First-principles data

Formula	Space group	Case	Theory	Remark	Result
NiCu	Pmma	-	BEEF-vdW	-	density of states within about 0.4 eV of the Fermi level 1.438 states/eV per atom
ZrHf2SeS5	Cm	-	r²SCAN+D3(BJ)	-	bulk modulus 38 GPa
La2IrRu2Ni	No. 12	-	vdW-DF-C09	-	density of states within about 0.4 eV of the Fermi level 0.872 states/eV per atom
stibnite Sb2S3	Pnma	W substituting for Sb (5-fold site), 1 in 16	HSE06 hybrid DFT	-	calculated gap between filled and empty levels 0.774 eV; net spin moment of the cell 3 μB; largest spin moment on one atom 2.037 μB
SiTe2	-	Sn substituting for Si in a sheet, 1 in 8	HISS	doubtful	electron affinity 3.69 eV
In4Ga2As3Sb3	No. 156	cadmium substitutional on indium (site 4 of 4), 1 in 12	r2SCAN meta-GGA	-	lattice constant a 4.365 Å; lattice constant c 21.63 Å; mean distance from the doped site to its 4 nearest neighbours 2.690 Å; change in volume per atom -0.479 %
CoGa2	Fddd	-	GGA-PBEsol	-	bulk modulus 124 GPa
Pt2Pd5	C2/m	-	GGA-PBEsol	-	elastic Debye temperature 277.8 K